Simulation summary

Co3NiSi8 (space group Pm-3m), neutral Co vacancy, 24-atom cell
functional: DFT-LDA
density of states N(E) averaged over approximately EF ± 0.4 eV: 0.275 states/eV per atom

HfZrTaSe6, I-for-Se substitution (ISe) (next to 2 Ta and 1 Zr) in a sheet, sublattice concentration 1/18
functional: r2SCAN meta-GGA
density of states N(E) averaged over approximately EF ± 0.4 eV: 0.264 states/eV per atom

tetragonal WRuN (space group No. 129)
functional: revTPSS
density of states N(E) averaged over approximately EF ± 0.4 eV: 0.677 states/eV per atom

Hf4Co7Ge6 (space group Im-3m)
functional: GGA-PBEsol
density of states N(E) averaged over approximately EF ± 0.4 eV: 0.447 states/eV per atom

trigonal Zr5HfCN5 (space group No. 156)
functional: GGA-PBEsol
density of states N(E) averaged over approximately EF ± 0.4 eV: 0.283 states/eV per atom

tetragonal HfC (space group No. 139), P-for-C substitution (PC), doped with 25% phosphorus and biaxially strained by +1% in the (001) plane
functional: DFT-LDA
density of states N(E) averaged over approximately EF ± 0.4 eV: 0.213 states/eV per atom

rhombohedral PdAu (space group No. 166), Pt-for-Au substitution (PtAu), biaxially strained by -0.5% in the (0001) plane ({111} in cubic notation), substituted fraction 1/16
functional: GGA-PBEsol
remark: doubtful
density of states N(E) averaged over approximately EF ± 0.4 eV: 0.732 states/eV per atom

trigonal HgGeN2 (space group No. 156), Li-for-Hg substitution (LiHg), 11.1% Li-doped
functional: AM05
remark: doubtful
density of states N(E) averaged over approximately EF ± 0.4 eV: 0.191 states/eV per atom

monoclinic NbSiC2 (space group No. 8), (11-20) biaxial strain ε∥ = +1.2%, ordered-cell indexing
functional: GGA-PBEsol
density of states N(E) averaged over approximately EF ± 0.4 eV: 0.309 states/eV per atom

trigonal Cu6SeS5 (space group No. 156), neutral missing S atom (VS) (site 2 of 5), 36-site supercell
functional: DFT-LDA
density of states N(E) averaged over approximately EF ± 0.4 eV: 0.373 states/eV per atom

Ni2GeSi (space group P21/m)
functional: DFT-LDA
density of states N(E) averaged over approximately EF ± 0.4 eV: 0.287 states/eV per atom

orthorhombic Sr4Pt3AuAs4 (space group No. 25)
functional: GGA-PBE
remark: doubtful
density of states N(E) averaged over approximately EF ± 0.4 eV: 0.436 states/eV per atom

tetragonal SrPbGe2O6 (space group No. 123)
functional: GGA-PBEsol
remark: doubtful: the average over energy may be far from the value at the Fermi level itself, and can even change the other way
density of states N(E) averaged over approximately EF ± 0.4 eV: 0.018 states/eV per atom

CuGaS2 (space group R-3m), Sn substituting for Ga, 1 in 7
functional: vdW-DF
density of states N(E) averaged over approximately EF ± 0.4 eV: 0.331 states/eV per atom

cubic In3Te4 (space group No. 227)
functional: r2SCAN meta-GGA
density of states N(E) averaged over approximately EF ± 0.4 eV: 0.327 states/eV per atom

monoclinic TiNbGe2Si2 (space group No. 5)
functional: r2SCAN meta-GGA
density of states N(E) averaged over approximately EF ± 0.4 eV: 0.281 states/eV per atom